First-principles data

Formula  Space group  Functional  Shear modulus G [GPa]  Modulus of elasticity in tension [GPa]
Sc2GaTe  P63/mmc  r2SCAN meta-GGA  35  89